Simulation summary

## PuI3 (P63/m)
DFT (PBEsol) results
remark: doubtful
calculated band gap: 0.00 eV

## CsGeO6Cl (P312), under uniaxial strain of +1.6% in the [11-20] direction
DFT (PBEsol) results
calculated band gap: 1.76 eV

## Al6MoO12 (R-3)
mBJ results
calculated band gap: 3.18 eV

## Cd3SnTe4 (Pm-3m), sheared by +0.75% between the [110] and [001] axes
HSE06 hybrid DFT results
calculated band gap: 0.00 eV

## In3Al2P3As2 (R3m), at 1 GPa
HSE06 hybrid DFT results
calculated band gap: 1.55 eV

## Al2CuInO5 (P3m1)
HSE06 hybrid DFT results
calculated band gap: 0.00 eV

## La3Ag3Si2Ge (P-62m), at the lattice parameters of Gd3Ag3Si2Ge
HSE06 hybrid DFT results
calculated band gap: 0.00 eV

## Zr2Sn2S5Se3 (P3m1), at 2 GPa
r2SCAN+rVV10 results
calculated band gap: 0.75 eV